Computed values

We ran r2SCAN on r2SCAN+rVV10 geometries on an N atom (bonded to 2 C and Al) of intact adsorbed Al(NMe2)3 on clean (100) surface of silicon with p(2×2) ordering of buckled dimers (surface coverage 0.85 nm⁻²) and found that its Bader charge of N (ground state) is -1.52 e, its Bader charge of N (with the core hole, counting its charge) is -1.31 e and its adsorbate's gain of Bader electrons with the core hole (which overstates the charge transfer) is 0.28. When an N atom (bonded to 2 H and C, and to Ir of the surface) of intact adsorbed aniline on Ir(111)-(2×2) with 0.25 ML of O in fcc sites (surface coverage 0.98 nm⁻²) is calculated with r2SCAN on r2SCAN+rVV10 geometries (remark: a bond of the surface opens), the Bader charge of N (ground state) is -1.16 e, the Bader charge of N (with the core hole, counting its charge) is -1.28 e and the adsorbate's gain of Bader electrons with the core hole (which overstates the charge transfer) is 0.69. When an O-on-N substitution (O_N) in wurtzite GaN (space group #186) (charge +1, atom: N with 4 Ga at 1.92 to 1.96 Å, 3.2 Å from the defect) is calculated with r2SCAN meta-GGA, the Bader charge of N (ground state) is -1.61 e and the change in the Bader charge of N (from the perfect crystal) is 0.00 e. When an N atom (in C8H24N4Ta; bonded to 2 C and Ta; accepting an H bond from N; one of 4 alike) of the adsorbed product of the step N-H* + Ta(NMe2)5 → N-Ta(NMe2)4* + HNMe2 on β-Si3N4(0001) with 6.0 NH2 and 6.0 NH per nm² (coverage 0.67 per nm²) is calculated with r2SCAN on r2SCAN+rVV10 geometries (remark: the product may have lower forms), the Bader charge of N (ground state) is -1.25 e, the Bader charge of N (with the core hole, counting its charge) is -1.18 e, the adsorbate's gain of Bader electrons with the core hole (which overstates the charge transfer) is 0.14 and the range of the initial-state N 1s shifts over the like atoms (highest less lowest) is 0.26 eV. When a vacancy–N defect pair (Vac_O–N_O) in alpha-Al2O3 (charge +1, atom: N with 4 Al at 1.84 to 1.93 Å, part of the defect) is calculated with r2SCAN meta-GGA, the Bader charge of N (ground state) is -2.31 e. We ran r2SCAN on r2SCAN+rVV10 geometries on a surface N atom (bonded to H and Al, and to Al of the adsorbate; accepting an H bond from N; 0.2 Å below the adsorbate-free surface's top heavy atom) beside the adsorbed product of the step N-H* + N-AlMe2* → (N)2AlMe* + CH4 (earlier: AlMe3 monomer binds at N-H and loses Me as CH4) on AlN(10-10), with one NH2 on each top Al and one H on each top N (coverage 1.08 per nm²) (remark: the product may have lower forms) and found that its Bader charge of N (ground state) is -1.92 e and its Bader charge of N (with the core hole, counting its charge) is -1.50 e. When an N atom (in a molecule with no bond to the surface; bonded to 2 C; accepting an H bond from O) of intact adsorbed pyridine on α-cristobalite SiO2(101) surface with 4.9 single silanol groups per nm² (surface coverage 0.61 nm⁻²) is calculated with r2SCAN on r2SCAN+rVV10 geometries, the Bader charge of N (ground state) is -1.34 e, the Bader charge of N (with the core hole, counting its charge) is -1.19 e and the adsorbate's gain of Bader electrons with the core hole (which overstates the charge transfer) is 0.11. We ran r2SCAN on r2SCAN+rVV10 geometries on a surface N atom (bonded to 2 H and 2 Hf; level with the surface's top heavy atom; one of 4 alike) of aminated monoclinic HfO2(001) (bridging NH2: 3.8 nm⁻², bridging OH: 3.8 nm⁻²) (remark: the surface is metastable, as it has a lower form) and found that its Bader charge of N (ground state) is -1.39 e and its Bader charge of N (with the core hole, counting its charge) is -1.31 e. We ran r2SCAN meta-GGA on a Si-on-B substitution (Si_B) in zinc-blende BN (charge state -1) and found that its Bader charge of N (mean over 2 atoms 3.9 Å from the defect's centre) is -2.16 e, its Bader charge of B (mean over 2 atoms 4.4 Å from the defect's centre) is 2.20 e and its Bader charge of B (mean over 2 atoms 5.0 Å from the defect's centre) is 2.20 e. When an N atom (bonded to H and 2 C) of gaseous dimethylamine (HNMe2) (isolated molecule) is calculated with r2SCAN on r2SCAN+rVV10 geometries, the Bader charge of N (ground state) is -1.16 e and the Bader charge of N (with the core hole, counting its charge) is -1.15 e. When an N atom (in C8H26N4Zr; bonded to 2 C and Zr; one of 2 alike) of reacted Zr(NMe2)4 (turned into C8H26N4Zr (with H2 from the slab, on O)) on OH/4H-SiC(0001) (1 OH on every top-layer Si) (surface coverage 1.02 nm⁻²) is calculated with r2SCAN on r2SCAN+rVV10 geometries (remark: an idealized termination; other products may be lower), the Bader charge of N (ground state) is -1.27 e, the Bader charge of N (with the core hole, counting its charge) is -1.20 e, the adsorbate's gain of Bader electrons with the core hole (which overstates the charge transfer) is 0.16 and the range of the initial-state N 1s shifts over the like atoms (highest less lowest) is 0.13 eV. We ran r2SCAN on r2SCAN+rVV10 geometries on an N atom (in C7H12NOZr; bonded to 2 C and Zr, and to Zr of the surface) of the adsorbed product of the step O-Zr(C5H5)(NMe2)2* + H2O → O-Zr(C5H5)(NMe2)(OH)* + HNMe2 (earlier: ZrCp(NMe2)3 binds at O-H and loses NMe2 as HNMe2) on hydroxyl-covered monoclinic ZrO2(-111) with a bridging OH density of 4.5 × 10¹⁴ cm⁻² (surface coverage 0.75 nm⁻²) (remark: the product may have lower forms) and found that its Bader charge of N (ground state) is -1.31 e, its Bader charge of N (with the core hole, counting its charge) is -1.22 e and its adsorbate's gain of Bader electrons with the core hole (which overstates the charge transfer) is 0.22. When the V_Ti–N complex in orthorhombic TiSi (space group #62) (N adjacent to 2 Si and 3 Ti) is calculated with r2SCAN meta-GGA, the Bader charge of N is -1.96 e and the Bader volume of N is 12.7 Å³. We ran r2SCAN on r2SCAN+rVV10 geometries on an N atom (bonded to 2 C and Zr; one of 2 alike) of intact adsorbed Zr(NMe2)4 on Mo(110)-(2×1)-O (θ = 1/2, 3-fold hollow sites) (surface coverage 0.89 nm⁻²) (remark: partly dissociated, with a bond stretched by over 18%; the hole is probably overscreened in this small cell) and found that its Bader charge of N (with the core hole, counting its charge) is -1.20 e and its adsorbate's gain of Bader electrons with the core hole (which overstates the charge transfer) is 0.50. We ran r2SCAN on r2SCAN+rVV10 geometries on an N atom (bonded to 2 C and Ti; one of 2 alike) of intact adsorbed Ti(NMe2)4 on bare a-InGaZnO4 (surface coverage 0.86 nm⁻²) (remark: one small patch, and a learned potential made the glass; at best metastable, as a reacted form is lower) and found that its Bader charge of N (ground state) is -1.24 e, its Bader charge of N (with the core hole, counting its charge) is -1.18 e, its adsorbate's gain of Bader electrons with the core hole (which overstates the charge transfer) is 0.20 and its range of the initial-state N 1s shifts over the like atoms (highest less lowest) is 0.33 eV. When an N atom (bonded to 2 C and Sn; one of 2 alike) of intact adsorbed Sn(NMe2)4 on Ru(0001), with a quarter layer of O in hcp hollows (2×2) (coverage 0.99 per nm²) is calculated with r2SCAN on r2SCAN+rVV10 geometries (remark: at best metastable, as a reacted form is lower; a bond of the surface opens), the Bader charge of N (ground state) is -1.26 e, the Bader charge of N (with the core hole, counting its charge) is -1.18 e, the adsorbate's gain of Bader electrons with the core hole (which overstates the charge transfer) is 0.66 and the range of the initial-state N 1s shifts over the like atoms (highest less lowest) is 0.12 eV.